Computed values

| crystal | space group | system | functional | result |
|---|---|---|---|---|
| InAlSb2 | R3m | -1% uniaxial strain along [0001] | PBE0@PBE | theoretical direct gap E<sub>g</sub>,dir 1.465 eV |
| orthorhombic Zr<sub>4</sub>CN<sub>3</sub> | Cmmm, no. 65 | -1% uniaxial strain along [001] | LDA | density of states within about 0.2 eV of the Fermi energy 0.267 states/eV per atom; elastic strain energy 1.533 meV/atom; stress along the uniaxial loading direction (positive for tension) -4.220 GPa |